According to DFT-HSE06, a (0001) slab of hexagonal BaMo3Se3 [P63/m] (d_slab = 11.2 Å) (remark: doubtful: it includes the strain energy of another functional's geometry) has a surface formation energy of 0.88 J/m².
According to DFT-HSE06, the (001) surface of CaMg4Pd2 [P42/mnm] (11.0 Å film) (remark: doubtful: it includes the strain energy of another functional's geometry) has a surface formation energy of 0.91 J/m².
At the DFT-r2SCAN level, a (110) slab of tetragonal Be2SeTe [I-42d] (d_slab = 11.4 Å) shows a surface formation energy of 0.48 J/m².
At the DFT-PBEsol level, a (10-10) slab of hexagonal IrLa3Ni2Sn3 [P-62m] (d_slab = 6.4 Å) shows a surface formation energy of 1.24 J/m².
At the DFT-r2SCAN level, a (010) slab of monoclinic Al2As4Ga3P [Cm] (d_slab = 4.0 Å) shows a surface formation energy of 0.64 J/m².
According to DFT-HSE06, the (11-20) surface of SrCuO6I [P312] (5.1 Å film) (remark: doubtful: it includes the strain energy of another functional's geometry) has a surface formation energy of 1.07 J/m².
At the DFT-r2SCAN level, a (100) slab of tetragonal GaNi2V [I4/mmm] (d_slab = 3.9 Å) (remark: doubtful: it includes the strain energy of another functional's geometry) shows a surface formation energy of 1.99 J/m².
According to EAM (force field), a (110) slab of orthorhombic Co2Cu2Pt [Immm] (d_slab = 4.2 Å) has a surface formation energy of 2.08 J/m².
According to DFT (LDA), a (010) slab of orthorhombic HfPdSi2 [Pmc21] (d_slab = 7.0 Å) (remark: doubtful: it includes the strain energy of another functional's geometry) has a surface formation energy of 2.86 J/m².
According to EAM (force field), a (110) slab of tetragonal MoTa8 [I4/mmm] (d_slab = 13.9 Å) has a surface formation energy of 2.03 J/m².
According to DFT-HSE06, a (110) slab of monoclinic MoTa3W [C2/m] (d_slab = 8.6 Å) (remark: doubtful: it includes the strain energy of another functional's geometry) has a surface formation energy of 3.34 J/m².
According to DFT (LDA), the (11-20) surface of Y2PTe [R-3m] (6.1 Å film) (remark: doubtful: it includes the strain energy of another functional's geometry) has a surface formation energy of 1.38 J/m².
At the N12 level, a (11-20) slab of rhombohedral MgPd2Sr [R-3m] (d_slab = 4.5 Å) shows a surface formation energy of 0.95 J/m².
In experiments on O2Zr (amorphous), the mean surface energy is 0.7 J/m² (surface enthalpy, derived from experimental data). According to SevenNet-0 (machine-learned potential), a (010) slab of antipolar orthorhombic O2Zr (d_slab = 5.0 Å) has a surface formation energy of 1.20 J/m².
According to DFT (LDA), the (110) surface of BaPdS2 [Cmcm] (5.7 Å film) (remark: doubtful: it includes the strain energy of another functional's geometry) has a surface formation energy of 0.45 J/m².
According to DFT-HSE06, the (10-11) surface of SrMg2Cu2Sn2 [R-3m] (11.5 Å film) (remark: doubtful: it includes the strain energy of another functional's geometry) has a surface formation energy of 1.18 J/m².